First-principles data

compound & system & theory & remark & ¹⁷O QCC (C_Q) [MHz] \\
\hline
InGaZnO$_{4}$ in a low-density amorphous state at 4.75 g/cm³ & O atom (bonded to 1 In and 2 Zn; 2.72 Å from the defect) at an O vacancy holding one H (charge +1; as H on metal; the missing O was bonded to 3 In; nearest metals In at 2.2 Å, In at 2.2 Å, In at 3.0 Å, Zn at 3.2 Å and In at 3.7 Å) & HSE06 on r²SCAN geometries & such values missed their lab check; a learned potential made the glass & 6.40 \\